Calculated properties

zinc-blende InP (No. 216), Au_In center, net spin 1 μB at charge -1 and 0 μB at charge -2 by HSE (remark: from an extrapolated curve; such barriers missed their lab check, and real ones can be far lower) → classical barrier for hole capture at charge state -2 (configuration-coordinate diagram) 0.95 eV
m-HfO2, H_i-La_Hf complex, net spin 2 μB at charge +2 and 1 μB at charge +1 by HSE (remark: the same atoms are lower as another defect; the host also self-traps holes; from an extrapolated curve; such barriers missed their lab check, and real ones can be far lower) → classical barrier for hole capture at charge state +1 (configuration-coordinate diagram) 0.16 eV, activation barrier for capture of a hole at charge +1, Marcus model 0.17 eV
alpha-Al2O3 (R-3c), vacancy of O, net spin 0 μB at charge +2 and 1 μB at charge +1 by r²SCAN (remark: such barriers missed their lab check, and real ones can be far lower) → classical electron capture barrier at charge +2 from the configuration coordinate diagram 1.65 eV, nonradiative electron capture barrier in the Marcus approximation, charge state +2 before capture 1.47 eV, classical barrier for hole capture at charge state +1 (configuration-coordinate diagram) 0.22 eV, activation barrier for capture of a hole at charge +1, Marcus model 0.19 eV
β-Si3N4 (No. 176), Rh_i center, net spin 0 μB at charge -1 and 1 μB at charge -2 by HSE (remark: one charge is never the lowest (negative U); such barriers missed their lab check, and real ones can be far lower) → classical electron capture barrier at charge -1 from the configuration coordinate diagram 0.16 eV
monoclinic ZrO2 (P21/c), Rh on Zr's site, net spin 1 μB at charge 0 and 0 μB at charge -1 by HSE (remark: the host also self-traps holes; from an extrapolated curve; such barriers missed their lab check, and real ones can be far lower) → classical barrier for hole capture at charge state -1 (configuration-coordinate diagram) 0.43 eV
zinc-blende GaP (No. 216), Au_Ga center, net spin 2 μB at charge 0 and 1 μB at charge -1 by DD-r2SCAN (remark: the spin is unsure; from an extrapolated curve; such barriers missed their lab check, and real ones can be far lower) → classical barrier for hole capture at charge state -1 (configuration-coordinate diagram) 0.46 eV
hexagonal GaN, Rh_i center, net spin 0 μB at charge +3 and 1 μB at charge +2 by HISS (remark: from an extrapolated curve; such barriers missed their lab check, and real ones can be far lower) → classical electron capture barrier at charge +3 from the configuration coordinate diagram 1.54 eV
wurtzite ZnO, Pd_Zn center, net spin 3 μB at charge +1 and 2 μB at charge 0 by r²SCAN (remark: from an extrapolated curve; such barriers missed their lab check, and real ones can be far lower) → classical electron capture barrier at charge +1 from the configuration coordinate diagram 0.00 eV
diamond cubic Si, H_i center, net spin 1 μB at charge 0 and 0 μB at charge -1, in a metastable form at charge 0 by DD-r2SCAN (remark: one charge is never the lowest (negative U); such barriers missed their lab check, and real ones can be far lower) → classical electron capture barrier at charge 0 from the configuration coordinate diagram 0.59 eV, nonradiative electron capture barrier in the Marcus approximation, charge state 0 before capture 0.42 eV, activation barrier for capture of a hole at charge -1, Marcus model 0.22 eV
β-Ga2O3 (C2/m), Ni on Ga's site, on the Ga site with 6 O neighbours at a mean 2.00 Å, net spin 1 μB at charge 0 and 2 μB at charge -1 by HSE (remark: a lower electronic state was found; the host also self-traps holes; from an extrapolated curve; such barriers missed their lab check, and real ones can be far lower) → classical barrier for hole capture at charge state -1 (configuration-coordinate diagram) 0.12 eV
CuAu-I ordered InGaAs2 (No. 115), Ga_As center, net spin 0 μB at charge 0 and 1 μB at charge -1 by r²SCAN (remark: one charge would lose its carrier to a band; from an extrapolated curve; such barriers missed their lab check, and real ones can be far lower) → classical barrier for hole capture at charge state -1 (configuration-coordinate diagram) 0.13 eV
diamond-cubic Ge (No. 227), Mn_Ge center, net spin 4 μB at charge -1 and 5 μB at charge -2 by r²SCAN (remark: the carrier changes its orbital on the way; from an extrapolated curve; such barriers missed their lab check, and real ones can be far lower) → classical barrier for hole capture at charge state -2 (configuration-coordinate diagram) 0.87 eV
α-quartz SiO2, Pt_Si center, net spin 1 μB at charge +1 and 2 μB at charge 0 by HISS (remark: the spin is unsure; a lower electronic state was found; from an extrapolated curve; such barriers missed their lab check, and real ones can be far lower) → classical barrier for hole capture at charge state 0 (configuration-coordinate diagram) 0.11 eV
rutile TiO2 (No. 136), Ag_Ti center, net spin 1 μB at charge 0 and 0 μB at charge -1, in a metastable form at charge 0 by DD-r2SCAN (remark: the spin is unsure; depends on the cell's size; the host also self-traps holes; from an extrapolated curve; such barriers missed their lab check, and real ones can be far lower) → classical barrier for hole capture at charge state -1 (configuration-coordinate diagram) 0.00 eV
bixbyite In2O3 (No. 206), Vac_O center, net spin 0 μB at charge +2 and 1 μB at charge +1 by DD-r2SCAN (remark: from an extrapolated curve; such barriers missed their lab check, and real ones can be far lower) → classical electron capture barrier at charge +2 from the configuration coordinate diagram 0.01 eV, nonradiative electron capture barrier in the Marcus approximation, charge state +2 before capture 0.02 eV
InGaZnO4 (No. 10), N_i center, with its cations ordered, net spin 0 μB at charge +5 and 1 μB at charge +4 by DD-r2SCAN (remark: a lower electronic state was found; one charge is never the lowest (negative U); an unsure charge correction; such barriers missed their lab check, and real ones can be far lower) → classical barrier for hole capture at charge state +4 (configuration-coordinate diagram) 0.21 eV, activation barrier for capture of a hole at charge +4, Marcus model 0.16 eV